Simulation summary

## (0001)-oriented hexagonal La₂O₃ with a hydroxyl-terminated surface carrying 10.0 OH sites per nm², inhibitor layer of (dimethylamino)trimethylsilane (bound by SiMe3(NMe2) + H* → SiC3H9* + C2H7N), in-plane cell area 1.20 nm², areal density of 0.8 molecules/nm²
r2SCAN+rVV10 results
remark: the slab has a lower form; this layer may not form
mean silicon-oxygen bond length to the surface: 1.62 angstrom
Bader charge of the largest adsorbed moiety of a molecule, averaged over the molecules: 0.79 e
change in cell dipole moment relative to the uninhibited surface, positive with the positive end outward: -0.12 e Å

## amorphous Al2O3 with 7.2 OH per nm², inhibitor layer of butyl(dimethylamino)dimethylsilane (bound by SiMe2(nBu)(NMe2) + H* → SiC6H15* + C2H7N), 1.11 nm² cell, 0.9 molecules per nm²
r2SCAN+rVV10 results
remark: one patch of a glass that a learned potential made; the slab has a lower form
mean silicon-oxygen bond length to the surface: 1.62 angstrom
Bader charge of the largest adsorbed moiety of a molecule, averaged over the molecules: 0.83 e
change in cell dipole moment relative to the uninhibited surface, positive with the positive end outward: -0.03 e Å

## β-Si₃N₄(0001) with 6.0 OH/nm² and 6.0 NH/nm², inhibitor layer of bis(dimethylamino)dimethylsilane (bound by SiMe2(NMe2)2 + H* → SiC4H12N* + C2H7N), in-plane cell area 1.50 nm², areal density of 0.7 molecules/nm²
r2SCAN+rVV10 results
remark: the slab has a lower form
mean silicon-oxygen bond length to the surface: 1.66 angstrom
Bader charge of the largest adsorbed moiety of a molecule, averaged over the molecules: 0.90 e
change in cell dipole moment relative to the uninhibited surface, positive with the positive end outward: 0.62 e Å

## Mo(110) with a (2×1) overlayer of 0.5 ML O in threefold hollow sites, inhibitor layer of (dimethylamino)trimethylsilane (bound by SiMe3(NMe2) → SiC3H9* + C2H6N*), in-plane cell area 1.82 nm², areal density of 0.6 molecules/nm²
r2SCAN+rVV10 results
remark: sensitive to the site
mean silicon-oxygen bond length to the surface: 1.71 angstrom
Bader charge of the largest adsorbed moiety of a molecule, averaged over the molecules: 0.85 e
change in cell dipole moment relative to the uninhibited surface, positive with the positive end outward: 0.85 e Å

## methylated amorphous SiO2 (a model of SiOCH), with 2.8 Si-CH3 and 1.4 OH per nm², full inhibitor layer of (tert-butyl)(dimethylamino)dimethylsilane (bound by SiMe2(tBu)(NMe2) + H* → SiC6H15* + C2H7N), 1.45 nm² cell, 0.7 molecules per nm²
r2SCAN+rVV10 results
remark: one more molecule would fit; one patch of a glass that a learned potential made; the slab may have a lower form
mean silicon-oxygen bond length to the surface: 1.65 angstrom
Bader charge of the largest adsorbed moiety of a molecule, averaged over the molecules: 0.87 e
change in cell dipole moment relative to the uninhibited surface, positive with the positive end outward: 0.15 e Å

## wurtzite CoO(0001) with 5.7 bridging OH per nm² (a model of native cobalt oxide), inhibitor layer of (dimethylamino)trimethylsilane (bound by SiMe3(NMe2) + H* → SiC3H9* + C2H7N), in-plane cell area 1.40 nm², areal density of 0.7 molecules/nm²
r2SCAN+rVV10 results
remark: this layer may not form
mean silicon-oxygen bond length to the surface: 1.65 angstrom
Bader charge of the largest adsorbed moiety of a molecule, averaged over the molecules: 0.82 e
change in cell dipole moment relative to the uninhibited surface, positive with the positive end outward: 0.04 e Å

## non-crystalline InGaZnO₄ with 6.9 surface OH groups per square nanometer, inhibitor layer of (dimethylamino)trimethylsilane (bound by SiMe3(NMe2) + H* → SiC3H9* + C2H7N), in-plane cell area 1.16 nm², areal density of 0.9 molecules/nm²
r2SCAN+rVV10 results
remark: one patch of a glass that a learned potential made; the slab has a lower form
mean silicon-oxygen bond length to the surface: 1.63 angstrom
Bader charge of the largest adsorbed moiety of a molecule, averaged over the molecules: 0.84 e
change in cell dipole moment relative to the uninhibited surface, positive with the positive end outward: -0.06 e Å

## non-crystalline TiO₂ with 4.1 surface OH groups per square nanometer, full inhibitor layer of (dimethylamino)trimethylsilane (bound by SiMe3(NMe2) + H* → SiC3H9* + C2H7N), in-plane cell area 1.46 nm², areal density of 3.4 molecules/nm²
r2SCAN+rVV10 results
remark: one patch of a glass that a learned potential made
mean silicon-oxygen bond length to the surface: 1.67 angstrom
Bader charge of the largest adsorbed moiety of a molecule, averaged over the molecules: 0.86 e
change in cell dipole moment relative to the uninhibited surface, positive with the positive end outward: 0.77 e Å

## non-crystalline HfO₂ with 6.7 surface OH groups per square nanometer, full inhibitor layer of butyl(dimethylamino)dimethylsilane (bound by SiMe2(nBu)(NMe2) + H* → SiC6H15* + C2H7N), in-plane cell area 1.19 nm², areal density of 2.5 molecules/nm²
r2SCAN+rVV10 results
remark: one patch of a glass that a learned potential made
mean silicon-oxygen bond length to the surface: 1.64 angstrom
Bader charge of the largest adsorbed moiety of a molecule, averaged over the molecules: 0.83 e
change in cell dipole moment relative to the uninhibited surface, positive with the positive end outward: 0.01 e Å

## Ru(0001)-(2×2)-O (0.25 ML, hcp sites), inhibitor layer of (dimethylamino)trimethylsilane (bound by SiMe3(NMe2) → SiC3H9* + C2H6N*), in-plane cell area 1.76 nm², areal density of 0.6 molecules/nm²
r2SCAN+rVV10 results
mean silicon-oxygen bond length to the surface: 1.70 angstrom
Bader charge of the largest adsorbed moiety of a molecule, averaged over the molecules: 0.84 e
change in cell dipole moment relative to the uninhibited surface, positive with the positive end outward: 1.00 e Å